DFT results

Compound  Symmetry  Case  Method  Remark  Result
Ge-N scission by H3PO4 at an oxidized Ge nitride surface (aqueous, cluster model GeF3-NHGe(OH)3)  -  3 added explicit waters, c(etchant) = 1 mol/L, along the associative path  LC-ωPBE-D3(BJ)/SMD//B3LYP-D4  this method missed its lab check  Gibbs energy of activation at 25 °C taken as the largest increase from the reactants or any preceding minimum 64.8 kJ/mol; lg(k/s⁻¹) per bond from Eyring theory at 25 °C and c(etchant) = 1 mol/L 1.4
beta-gallium sesquioxide  #12  Na_Ga center, RTA solution at 300 K for 1 × 10²⁰ charge-neutral defects per cm³ on octahedral gallium sites  r²SCAN + T-matrix and Boltzmann transport  this method missed its lab check; rough, as an atom is too loosely held to be harmonic  phonon frequency at 50% cumulative lattice thermal conductivity 2.6 THz; phonon MFP at 50% thermal conductivity accumulation 26 nm
HfS2 (P-3m1) with Ta on 11.1% of the Hf sites (1.7×10²¹ cm⁻³)  -  bulk layered crystal, periodic array of neutral dopants, at the undoped r2SCAN+rVV10 lattice, no spin-orbit coupling  TASK on r²SCAN+rVV10 geometries  not checked against measurements; its carriers are neither clearly free nor bound  ratio of doped to pristine conduction band velocity where E_F would lie with one electron per dopant, corrected for the array's zone folding 0.99; spectral weight of the unfolded conduction band at the level corresponding to one electron per dopant 75 %; Ta contribution to the conduction band at the energy reached by filling it with one electron per dopant 35 %; projection of the pristine host conduction band onto the atom the dopant replaces, at the Fermi energy assuming one electron per dopant 8.4 %
SiMe3F adsorbed on bare monoclinic ZrO2(-111)  -  non-dissociative adsorption, θ = 0.75 nm⁻²  HSE06-D3//r²SCAN+rVV10  not checked against measurements; at best metastable, as a reacted form is lower in r2SCAN+rVV10  adsorption energy (negative if bound) -1.14 eV
CdI2-type hafnium(IV) sulfide  -  Pt_i center, growth conditions chosen to minimise the dopant's formation energy, Pt chemical potential -0.26 eV referenced to the element  r²SCAN+rVV10 with HSE06 band edges  a lower state may be missing; not converged with the cell's size; not checked against measurements  defect formation energy of the +4 charge state for E_F at the valence band edge -1.03 eV; defect formation energy of the +3 charge state for E_F at the valence band edge -0.79 eV
amorphous Ga-Zn-O with Ga:Zn = 1:1  -  11 O atoms (those within 4 Å of the defect) at interstitial H (charge -1; as H on metal; nearest metals Zn at 1.6 Å, Zn at 1.8 Å, Ga at 3.1 Å, Ga at 3.1 Å and Zn at 3.3 Å)  r2SCAN meta-GGA  not checked against measurements; a learned potential made the glass; usually not the lowest form at this charge; without the cell's charged background, about 0.2 eV higher per unit of positive charge  average initial-state O 1s BE shift vs. the same atoms in the defect-free cell -0.10 eV
amorphous indium gallium zinc oxide with an atomic ratio of In:Ga:Zn = 3:2:1  -  O atom (bonded to 2 In, 1 Ga and 1 Zn; to 1 In, 1 Ga and 1 Zn without the defect; 2.74 Å from the defect) at interstitial H (charge -1; as H on metal; nearest metals In at 1.8 Å, In at 2.2 Å, Zn at 2.8 Å, In at 3.2 Å and Ga at 3.4 Å)  r2SCAN meta-GGA  such values missed their lab check; a learned potential made the glass; usually not the lowest form at this charge  electric quadrupole coupling constant C_Q of the O-17 nucleus -4.54 MHz; η_Q 0.06
reaction Ir(MeCp)(cod)* → Ir(MeCp)* + cod* on Ir(211) precovered with 5.5 H per nm²  -  1.82 nm² cell, cod: 1,5-cyclooctadiene  harmonic transition-state theory on r²SCAN+rVV10//rev-vdW-DF2  the same calculation in rev-vdW-DF2 missed its lab check on clean surfaces' barriers; the barrier may be far too high, as the path may not begin at the reactant's lowest pose; a lower path may have been missed; any barrier to entering the layer is left out; may be too fast, as any rise to the separated fragments isn't counted  log10 of the reactive uptake coefficient at 300 °C, excluding site blocking by the layer 0.0
Si penetration into RuAl(110) (Al/Ru termination)  -  1.3 Si per nm², inward diffusion, most stable site on the surface to most stable site at 2.15–4.3 Å depth  r²SCAN+rVV10 on rescaled rev-vdW-DF2 geometries  not checked against measurements; the slab may have a lower magnetic state; the saddle leads to a state with a displaced host atom  overall activation barrier E_a (not ZPE-corrected) 5.15 eV
wurtzite zinc monoxide  #186  nearest-neighbor Ag_Zn–F_O pair, charge state 0  r2SCAN meta-GGA  -  Zn Bader charge (mean of 2 atoms, 2.6 Å from defect centre) 1.29 e; q_Bader(Zn) for one atom 2.7 Å from the defect center 1.29 e; O Bader charge (mean of 3 atoms, 2.8 Å from defect centre) -1.23 e; q_Bader(O) for one atom 3.1 Å from the defect center -1.27 e; q_Bader(O) for one atom 3.3 Å from the defect center -1.27 e; O Bader charge (mean of 2 atoms, 3.8 Å from defect centre) -1.27 e
a shorted capacitor of polar (Pca21) Hf0.5Zr0.5O2 (001) on Ti-ended TiN(111) and under Ta-ended TaN(111)  -  8 cation planes thick, ordered alloy, rock-salt TiN and rock-salt TaN strained to fit the film, abrupt single-domain model, polarization counted from cubic fluorite  r²SCAN+rVV10  not checked against measurements; an electrode reconstructed  difference in electron barrier height averaged over both contacts (upward minus downward polarisation) 0.73 eV; areal energy difference ΔE/A (polarised up minus polarised down) -0.47 J m-2; V_top for equally stable P↑ and P↓ states (first order) 0.42 V
alpha-aluminum(III) oxide  -  nearest-neighbor La_Al–Y_Al pair, charge +2, spin 1, about C1 symmetry, nucleus: O with 3 Al at 1.87 to 2.01 Å and 1 O at 2.11 Å, with the most spin  r²SCAN on HSE06 geometries  in a test radical the isotropic part was over 25% off the all-electron value  isotropic ¹⁷O hyperfine constant A_iso -40.9 MHz; uniaxial hyperfine constant b of the oxygen-17 nucleus (A∥ = a + 2b) -42.4 MHz